Computed values

| crystal | space group | theory | remark | highest Γ-point phonon frequency [1/cm] |
|---|---|---|---|---|
| Rh3PdGa2 | P2/m | PBEsol | without LO-TO splitting | 266 |